| Formula | Space group | Theory | Remark | Result |
|---|---|---|---|---|
| FeCoPt<sub>2</sub> | #65 | DFT (r2SCAN) | - | shortest Co–Pt bond length 2.67 Å; shortest Fe–Pt bond length 2.67 Å |
| LaPt<sub>2</sub>Al<sub>4</sub> | #62 | DFT (r2SCAN) | - | La-site V<sub>zz</sub> 5.01 ×10²¹ V/m²; η of the EFG at La 0.35; magnitude of the La quadrupole coupling constant 25.0 MHz; highest pure quadrupole resonance frequency of lanthanum 5.28 MHz |
| CsSrMn2Br8 | P-3 | r²SCAN+U+rVV10 | - | Cs 5p orbital occupancy per atom 6.0; occupied Cs 5p band center relative to the Fermi level -6.84 eV; Mn 3d orbital occupancy per atom 5.2; occupied Mn 3d band center relative to the Fermi level -3.06 eV; Br 4p orbital occupancy per atom 5.6; occupied Br 4p band center relative to the Fermi level -1.56 eV |
| Ag<sub>5</sub>F<sub>7</sub> | #2 | DFT (r2SCAN) | - | rigidity modulus 10.6 GPa; Young's modulus of elasticity 30.1 GPa; Poisson's coefficient ν 0.42; crystal density 6.47 g/cm3; bulk modulus under hydrostatic loading 61.5 GPa; A^U 3.2 |
| MgCrRu2 | P4/mmm | DFT (r2SCAN) | - | imaginary part of the interband dielectric function at 3 eV 27; imaginary part of the interband dielectric function at 5 eV 8.0 |
| gallium(II) oxide | #44 | DFT (r2SCAN) | - | electron effective mass 0.27 m_0 |
| RbCuF<sub>5</sub> | #123 | DFT (r2SCAN) | - | max. atomic-sphere spin moment m<sub>s</sub> 0.37 μ_B |
| Zr<sub>2</sub>CP | #194 | DFT (r2SCAN) | - | absorption cross section per unit volume of a small sphere in water from 400 to 700 nm 12 μm²/μm³; absorption cross section per unit volume of a small sphere in water from 700 to 1350 nm 7.8 μm²/μm³ |
| BaRh<sub>12</sub>P<sub>6</sub> | #166 | DFT (r2SCAN) | - | CIELAB lightness L* 75; redness (a*) 0.00; colour coordinate b* 1; metric chroma C*<sub>ab</sub> 1 |
| Pd14SnSb | P4/mmm | DFT (r2SCAN) | - | CIELAB lightness L* 82; redness (a*) 1; colour coordinate b* 2; metric chroma C*<sub>ab</sub> 3 |
| C<sub>14</sub>H<sub>12</sub>N<sub>2</sub>O<sub>8</sub> | #2 | r²SCAN+rVV10 shifted to the HSE06 gap | - | refractive index n at 29° from [100] (λ = 589 nm) 1.51; refractive index at 589 nm at 7° to the c axis 1.85; index of refraction at 41° to the b-axis for a wavelength of 589 nm 2.05 |
| Ti<sub>2</sub>IrPtCu<sub>2</sub>Al<sub>2</sub> | #115 | DFT (r2SCAN) | - | rigidity modulus 51.0 GPa; Young's modulus of elasticity 140 GPa; Poisson's coefficient ν 0.38; crystal density 9.78 g/cm3; bulk modulus under hydrostatic loading 188 GPa; A^U 3.5 |
| PbMnPuO<sub>5</sub> | #15 | r²SCAN+U | - | absolute value of the spin moment μ<sub>S</sub> at the Mn site (SOC included) 3.86 μ_B; absolute value of the spin moment μ<sub>S</sub> at the Pu site (SOC included) 2.12 μ_B; total spin moment M<sub>spin</sub> with spin–orbit coupling (SOC) 6.89 μB per formula unit |
| Ca<sub>2</sub>Pd<sub>2</sub>Sb | #15 | DFT (r2SCAN) | - | magnitude of the Pd quadrupole coupling constant 243 MHz; highest pure quadrupole resonance frequency of palladium 70.4 MHz; Sb-site V<sub>zz</sub> 10.6 ×10²¹ V/m²; η of the EFG at Sb 0.25; magnitude of the Sb quadrupole coupling constant 140 MHz; highest pure quadrupole resonance frequency of antimony 41.4 MHz |
| Zn<sub>5</sub>Ga<sub>2</sub>Al<sub>12</sub> | #71 | DFT (r2SCAN) | - | Al 3p orbital occupancy per atom 2.3; occupied Al 3p band center relative to the Fermi level -4.49 eV |
| K<sub>3</sub>NdDy<sub>2</sub>O<sub>6</sub> | #12 | hybrid DFT (HSE06) | 4f levels left out | computed energy gap 5.35 eV |